crystal & symmetry & system & functional & remark & result \\
\hline
HfCd & P4/nmm & - & HSEsol & - & density of states within about 0.2 eV of the Fermi level 0.364 states/eV per atom; mean Fermi velocity 6.343 10⁵ m/s \\
Cd₂ZnTe₃ & Immm & - & HSE06 & - & density of states within about 0.2 eV of the Fermi level 0.333 states/eV per atom \\
Ti4NiAg & P4/mmm & +1% biaxial strain in the (110) plane & r2SCAN & - & density of states within about 0.2 eV of the Fermi level 0.682 states/eV per atom; energy relative to the unstrained cell 1.430 meV/atom; mean in-plane stress, positive in tension 1.450 GPa \\
KOsOBr₄ & C2/m & [001] axis strained uniaxially by -2.4% & r2SCAN+D3(BJ) & - & density of states within about 0.2 eV of the Fermi level 0.858 states/eV per atom; energy relative to the unstrained cell 1.688 meV/atom; uniaxial stress, positive in tension -0.818 GPa \\
Rb₂KHg₃Sb₂ & R3̄m & - & r2SCAN & - & density of states within about 0.2 eV of the Fermi level 0.824 states/eV per atom \\
tungsten diboride (WB₂) & R3̄m & - & r2SCAN & - & density of states within about 0.2 eV of the Fermi level 0.127 states/eV per atom; shear modulus (Hill average) 259.5 GPa; Young's modulus (Hill average) 613.5 GPa; elastic constant C11 581.5 GPa; elastic constant C12 176.0 GPa; elastic constant C13 118.6 GPa \\
Rh₄CuZnGa₂ & P4/mmm & - & r2SCAN & - & density of states within about 0.2 eV of the Fermi level 0.547 states/eV per atom \\
Ce₂CN₂O₂ & P3̄m1 & - & OFR2 & - & density of states within about 0.2 eV of the Fermi level 0.607 states/eV per atom; spin polarisation near the Fermi level 99.54 %; largest spin moment on one atom 0.878 μB \\
EuZnSbF & P4/nmm & - & PBEsol & - & density of states within about 0.2 eV of the Fermi level 2.166 states/eV per atom; spin polarisation near the Fermi level 98.73 %; largest spin moment on one atom 6.614 μB \\
indium(II) sulfide (InS) & Fm3̄m & under 1.5 GPa pressure & rSCAN & - & density of states within about 0.2 eV of the Fermi level 0.458 states/eV per atom; mean Fermi velocity 8.111 10⁵ m/s \\
VPSe & Immm & - & MS0 & - & density of states within about 0.2 eV of the Fermi level 0.418 states/eV per atom; spin polarisation near the Fermi level 18.55 %; largest spin moment on one atom 0.801 μB \\
K₂In & P6/mmm & - & LAK & - & density of states within about 0.2 eV of the Fermi level 0.642 states/eV per atom; mean Fermi velocity 3.914 10⁵ m/s \\
Ti₂Cu₃ & P4/nmm & under biaxial strain of +1.2% in the (001) plane & r2SCAN+D3(BJ) & - & density of states within about 0.2 eV of the Fermi level 0.333 states/eV per atom; spin polarisation near the Fermi level -4.63 %; largest spin moment on one atom 0.329 μB; energy relative to the unstrained cell 2.799 meV/atom; mean in-plane stress, positive in tension 2.874 GPa \\
ScIrRu₂ & P4/mmm & - & LDA & - & density of states within about 0.2 eV of the Fermi level 1.128 states/eV per atom; mean Fermi velocity 4.117 10⁵ m/s \\
In2Ga2AsSb3 & R-3m & -1.5% uniaxial strain along [0001] & HSE06 & doubtful & density of states within about 0.2 eV of the Fermi level 0.441 states/eV per atom \\
CoRh₂Se₄ & C2/m & [001]–[010] shear strain: +3.6% & BEEF-vdW & - & density of states within about 0.2 eV of the Fermi level 0.661 states/eV per atom; spin polarisation near the Fermi level -17.80 %; largest spin moment on one atom 0.666 μB \\